[r²SCAN, of the electrons alone] pyrite-type SiN₂: refractive index = 2.281, optical birefringence = 0.000
[r2SCAN meta-GGA] ZnTa2O6 (P42/mnm): total magnetic moment per atom = 0.00 Bohr magnetons per atom
[rev-vdW-DF2] CuAsTe (#11): volume = 24.4 Å^3/atom
[HSE06 hybrid DFT] Pb₃O₂Br₂ (#62): computed Eg (direct) = 3.24 eV, computed Eg^SOC = 2.96 eV